Computed values

Q: What does r2SCAN give for InGa2Al3N6 in Cm (at 8 GPa)?
A: The mean electron mass is 0.25 m_e.

Q: What does PBE+D3 give for LiNbO3-type ZnGeO$_{3}$ in R3c (ε$_{biax}$ = -1% in the (0001) plane)?
A: The mean electron mass is 0.20 m_e.

Task: estimate the PBEsol result for tetragonal ordered Sn$_{0.5}$Ge$_{0.5}$S$_{2}$ in I$\bar{4}$ ([100] axis strained uniaxially by +0.8%).
Answer: mean electron mass 0.34 m_e

Q: What does revPBE+D3(BJ) give for trigonal AlBN$_{2}$ in P$\bar{3}$m1 (pressurized to 6 GPa)?
A: The mean electron mass is 0.43 m_e.

Task: estimate the LAK result for moschelite (HgI) in I4/mmm.
Answer: mean electron mass 0.21 m_e

Task: estimate the revPBE result for orthorhombic ordered Mg$_{0.25}$Cd$_{0.75}$Se in Amm2 (+3% uniaxial deformation along [100], cell otherwise fixed).
Answer: mean electron mass 0.09 m_e

Q: What does r2SCAN+rVV10 give for monoclinic ordered W$_{0.5}$Mo$_{0.5}$O$_{3}$ in P2$_{1}$ (remark: doubtful)?
A: The mean electron mass is 0.49 m_e.

Q: What does PBEsol give for fluorite-type PbF$_{2}$ (ε$_{biax}$ = -2.4% in the (001) plane)?
A: The mean electron mass is 0.71 m_e.

Q: What does PBE give for tetragonal ordered Ba$_{0.5}$Sr$_{0.5}$HfO$_{3}$ in P4/mmm?
A: The mean electron mass is 0.47 m_e.

Q: What does PBEsol give for SnSi9 in I-4 (remark: doubtful)?
A: The mean electron mass is 0.26 m_e.

Task: estimate the PBEsol result for YSc3Ga3N7 in R3m (on the lattice of YSc3In3N7).
Answer: mean electron mass 0.37 m_e

Task: estimate the PBE result for rhombohedral ordered K$_{0.5}$Li$_{0.5}$NbO$_{3}$ in R3 (with the lattice vectors of LiAgNb$_{2}$O$_{6}$) (remark: doubtful).
Answer: mean electron mass 2.47 m_e

Q: What does GFN1-xTB (tight binding) give for trigonal ordered WSe$_{1.75}$Te$_{0.25}$ in P3m1 (biaxially strained by +3% in the (0001) plane, cell otherwise fixed) (remark: doubtful)?
A: The mean electron mass is 0.73 m_e.

Q: What does PBE give for tetragonal ordered Mg$_{0.8}$Zn$_{0.2}$Se in I4/m?
A: The mean electron mass is 0.30 m_e.

Q: What does PBE give for tetragonal PbCaZr$_{2}$O$_{6}$ in P4/mmm?
A: The mean electron mass is 0.66 m_e.

Q: What does PBE give for monoclinic ordered PbZnS$_{0.5}$Se$_{1.5}$ in Pm?
A: The mean electron mass is 0.26 m_e.

Task: estimate the PBE+D3(BJ) result for monoclinic ordered Cd$_{0.5}$Zn$_{0.5}$ClBr in Cm (ε$_{biax}$ = +1% in the (100) plane).
Answer: mean electron mass 0.31 m_e

Q: What does PBEsol give for BaTiS2H2 in Pmm2?
A: The mean electron mass is 0.48 m_e.

Q: What does r2SCAN+rVV10 give for TiO$_{2}$-II (remark: doubtful)?
A: The mean electron mass is 1.99 m_e.
As measured, TiO2 (anatase, I41/amd) has an electron mass of 1 m_e (single crystal).

Q: What does PBEsol+D3(BJ) give for trigonal Se?
A: The mean electron mass is 0.08 m_e.

Q: What does PBE+D3(BJ) give for monoclinic ordered Ge$_{0.25}$Si$_{0.75}$O$_{2}$ in C2/m (pressurized to 4 GPa)?
A: The mean electron mass is 0.46 m_e.

Q: What does PBE give for tetragonal ScSi$_{2}$TaO$_{8}$ in I$\bar{4}$m2 ([001] axis strained uniaxially by -2%)?
A: The mean electron mass is 1.94 m_e.

Task: estimate the WC result for orthorhombic LiInSe$_{2}$.
Answer: mean electron mass 0.21 m_e

Task: estimate the r2SCAN result for trigonal Cd$_{2}$HgF$_{6}$ in P$\bar{3}$m1 (ε$_{biax}$ = +1.5% in the (0001) plane).
Answer: mean electron mass 0.42 m_e